First-principles data

Task: estimate the r2SCAN+D3(BJ) result for Sn2Se3 in R-3m.
Answer: density of states within about 0.2 eV of the Fermi level 0.339 states/eV per atom

Q: What does r2SCAN+D3(BJ)+SOC give for the (010) surface of AuCu5 in Cmmm (11.0 Å film) (remark: doubtful)?
A: The density of states within about 0.2 eV of the Fermi level is 0.278 states/eV per atom.

Q: What does HISS give for a thin (10-10)-oriented layer of Y3PTe2 (about 11 Å thick (on the ordered crystal's own axes))?
A: The density of states within about 0.2 eV of the Fermi level is 0.444 states/eV per atom.

Task: estimate the PBEsol result for a tetragonal Hf2Pd3Ag(110) slab in P4mm (7.3 Å film).
Answer: density of states within about 0.2 eV of the Fermi level 0.558 states/eV per atom

Q: What does HSE06 give for an orthorhombic NbSn(001) slab in Cmcm (4.4 Å film)?
A: The density of states within about 0.2 eV of the Fermi level is 0.661 states/eV per atom.

Task: estimate the r2SCAN+SOC result for a tetragonal Rh8Pt(110) slab in I4/mmm (11.4 Å film).
Answer: density of states within about 0.2 eV of the Fermi level 1.431 states/eV per atom

Q: What does HSE06 give for trigonal SrMgAu2Ga2 in P-3m1?
A: The density of states within about 0.2 eV of the Fermi level is 0.284 states/eV per atom.

Q: What does HSE06 give for the (11-20) surface of PtPd2Ge4 in R-3m (5.9 Å film)?
A: The density of states within about 0.2 eV of the Fermi level is 0.276 states/eV per atom.

Task: estimate the PBEsol result for a cubic YRhSb(110) slab in F-43m (6.9 Å film).
Answer: density of states within about 0.2 eV of the Fermi level 0.851 states/eV per atom

Q: What does PBEsol give for hexagonal Hf3RhAu2Al3 in P-62m?
A: The density of states within about 0.2 eV of the Fermi level is 0.484 states/eV per atom, the shear modulus (Hill average) is 73.12 GPa, the Young's modulus (Hill average) is 190.4 GPa, the elastic constant C11 is 240.3 GPa, the elastic constant C12 is 105.0 GPa and the elastic constant C13 is 131.5 GPa.

Task: estimate the r2SCAN+rVV10 result for a monoclinic Co2Cu5(100) slab in C2/m (8.2 Å film).
Answer: density of states within about 0.2 eV of the Fermi level 0.536 states/eV per atom, spin polarisation near the Fermi level -45.55 % and largest spin moment on one atom 2.001 μB

Task: estimate the PBEsol result for a tetragonal PdPtGe(100) slab in P4/nmm (9.6 Å film) (remark: doubtful).
Answer: density of states within about 0.2 eV of the Fermi level 0.385 states/eV per atom

Task: estimate the HSE06 result for a tetragonal WCo8(001) slab in I4/mmm (5.2 Å film).
Answer: density of states within about 0.2 eV of the Fermi level 0.317 states/eV per atom, spin polarisation near the Fermi level 30.42 % and largest spin moment on one atom 1.995 μB

Task: estimate the vdW-DF-cx result for monoclinic Ba3LaO4 in C2/m.
Answer: density of states within about 0.2 eV of the Fermi level 0.218 states/eV per atom

Task: estimate the r2SCAN+rVV10 result for a triclinic Ti13Ni2(010) slab in P-1 (12.8 Å film).
Answer: density of states within about 0.2 eV of the Fermi level 1.143 states/eV per atom

Q: What does HSEsol give for a (10-10) film of Hf6AgSb2 (about 13 Å thick (on the ordered crystal's own axes), with Sc for the outermost Hf)?
A: The density of states within about 0.2 eV of the Fermi level is 0.558 states/eV per atom.